formula	method	d_min (film–substrate) [Å]	interfacial dipole [eV]
Im-3m Mo (100)/Fm-3m CaO (100)	r2SCAN+rVV10	2.34	3.00
Pm-3m HoMg (100)/Cmcm Ta3N5 (110)	r2SCAN+rVV10	2.19	-1.04
Fm-3m NiSi2 (111)/Pn-3m Cu2O (111)	r2SCAN+rVV10	1.65	0.231
Fm-3m TaC (100)/Cmc21 Rb2S3 (110)	r2SCAN+rVV10	2.65	1.23